Computed values

Compound & Symmetry & Functional & Result \\
\hline
CsLiB$_{2}$Cl$_{8}$ & R-3, rhombohedral & r²SCAN+rVV10 & mean Bader charge (Cs) 0.88 e; mean Bader charge (Li) 0.92 e; mean Bader charge (B) 2.04 e; mean Bader charge (Cl) -0.74 e \\
Sr$_{3}$NbAs$_{4}$ & Pnma, orthorhombic & r²SCAN+rVV10 & mean Bader charge (Sr) 1.43 e; mean Bader charge (Nb) 1.19 e; mean Bader charge (As) -1.37 e \\
La$_{3}$CuSn$_{2}$ & Pnma, orthorhombic & DFT (r2SCAN) & mean Bader charge (La) 1.29 e; mean Bader charge (Cu) -0.70 e; mean Bader charge (Sn) -1.58 e \\
Sr$_{2}$Ca$_{3}$P$_{4}$ & P2$_{1}$/c, monoclinic & DFT (r2SCAN) & mean Bader charge (Sr) 1.40 e; mean Bader charge (Ca) 1.40 e; mean Bader charge (P) -1.75 e \\
PtGa$_{2}$I$_{4}$Br$_{4}$ & C2/m, monoclinic & r²SCAN+rVV10 & mean Bader charge (Pt) 0.02 e; mean Bader charge (Ga) 1.23 e; mean Bader charge (I) -0.12 e; mean Bader charge (Br) -0.50 e \\
LaAc2NpO8 & P2/m & DFT (r2SCAN) & mean Bader charge (La) 2.17 e; mean Bader charge (Ac) 2.29 e; mean Bader charge (Np) 2.90 e; mean Bader charge (O) -1.20 e \\
Ag$_{9}$In$_{2}$Bi & P4/mmm, tetragonal & DFT (r2SCAN) & mean Bader charge (Ag) -0.11 e; mean Bader charge (In) 0.44 e; mean Bader charge (Bi) 0.10 e \\
K$_{2}$C$_{5}$O$_{9}$N$_{8}$ & P-1, triclinic & DFT (r2SCAN) & mean Bader charge (K) 0.91 e; mean Bader charge (C) 0.98 e; mean Bader charge (O) -0.54 e; mean Bader charge (N) -0.23 e \\